First-principles data

crystal  theory  remark  valence offset (film less substrate) [eV]  conduction offset (film less substrate) [eV]  observed
Pnma CaTiO3(010) on Fd-3m Ca2Ta2O7(100), fit 2  r2SCAN+rVV10 with HSE06 band edges  -  -1.91  -1.69  -
4H-CdBr$_{2}$(0001) [4H polytype] on top of cubic GaAs(111)B  r2SCAN+rVV10 with HSE06 band edges  -  -3.68  -1.10  -
orthorhombic InBr(110) on top of tetragonal CuGaSe$_{2}$(110)  r2SCAN+rVV10 with HSE06 band edges  -  0.240  0.183  -
P63mc GaN(0001)A on Fm-3m HfO2(111), fit 2  r2SCAN+rVV10 with HSE06 band edges  -  1.23  -1.00  the interface of GaN with HfO2: valence band offset 0.3 eV (in size), conduction band offset 1.5 eV (HfO2's edge is the higher, ALD film, XPS)
rhombohedral La$_{2}$GeI$_{2}$(0001) on top of hexagonal MoTe$_{2}$(0001)  r2SCAN+rVV10 with HSE06 band edges  -  -0.0564  -0.629  -
tetragonal Sr$_{4}$As$_{2}$O(101) on top of rhombohedral Al$_{2}$O$_{3}$(0001)  r2SCAN+rVV10 with HSE06 band edges  -  2.91  -3.54  -
monoclinic PbTi$_{3}$O$_{7}$(101) on top of rhombohedral RbDyS$_{2}$(11$\bar{2}$0)  r2SCAN+rVV10 with HSE06 band edges  4f levels left out  -1.23  -1.08  -
cubic Cu$_{3}$NbSe$_{4}$(100) on top of TiO$_{2}$(112) (I4$_{1}$/amd)  r2SCAN+rVV10 with HSE06 band edges  -  2.67  1.22  -
tetragonal RbAgO(100) on top of tetragonal CuInS$_{2}$(103)  r2SCAN+rVV10 with HSE06 band edges  -  -0.343  1.35  -
Pm-3m CsBr(110) on P-4m2 InGaP2(001) [zincblende (100)]  r2SCAN+rVV10 with HSE06 band edges  -  -1.97  1.82  -
anti-Ruddlesden-Popper Ca$_{4}$P$_{2}$O(001) on top of zircon-type HfSiO$_{4}$(110)  r2SCAN+rVV10 with HSE06 band edges  -  4.40  -0.858  -
rhombohedral Sr$_{3}$P$_{2}$O$_{8}$(01$\bar{1}$2) on top of rhombohedral LaAlO$_{3}$(10$\bar{1}$4), lattice match 3  r2SCAN+rVV10 with HSE06 band edges  -  -0.326  1.97  -
orthorhombic RuAs$_{2}$(010) on top of cubic GaP(110)  r2SCAN+rVV10 with HSE06 band edges  -  -0.373  -1.59  -
P-3m1 Ba5Nb4O15(0001) on C2/m NiPS3(001)  r2SCAN+rVV10 with HSE06 band edges  -  0.577  1.68  -
tetragonal CuGaSe$_{2}$(101) on top of trigonal BaZnO$_{2}$(10$\bar{1}$2), lattice match 2  r2SCAN+rVV10 with HSE06 band edges  -  1.71  -0.907  -
trigonal CaMg$_{2}$Sb$_{2}$(0001) on top of cubic InP(110)  r2SCAN+rVV10 with HSE06 band edges  -  0.606  0.399  -
P21/c TaON(111) on R-3m NaHoS2(10-14)  r2SCAN+rVV10 with HSE06 band edges  4f levels left out  -1.20  -1.23  -
cubic Cs$_{2}$TeCl$_{6}$(100) on top of monoclinic HfZrO$_{4}$(001) [ferroelectric hafnia (100)]  r2SCAN+rVV10 with HSE06 band edges  -  0.759  -1.77  -
orthorhombic Sc$_{2}$Se$_{3}$(001) on top of cubic SrTiO$_{3}$(110)  r2SCAN+rVV10 with HSE06 band edges  -  1.73  -0.352  -
rhombohedral Sb$_{2}$Te$_{3}$(0001) on top of cubic InP(111)B  r2SCAN+rVV10 with HSE06 band edges  -  -0.0583  -1.23  -
P-3m1 SrMg2N2(10-11) on P42/mmc PtS(101)  r2SCAN+rVV10 with HSE06 band edges  -  0.184  1.56  -
cubic PbS(110) on top of rhombohedral SrZrN$_{2}$(10$\bar{1}$4)  r2SCAN+rVV10 with HSE06 band edges  -  0.181  -0.523  -
β-Ba$_{2}$TiO$_{4}$(001) on top of cubic BaO(100)  r2SCAN+rVV10 with HSE06 band edges  -  -1.34  1.20  -
rhombohedral YOF(0001) on top of cubic PbTiO$_{3}$(100)  r2SCAN+rVV10 with HSE06 band edges  -  -1.29  2.66  -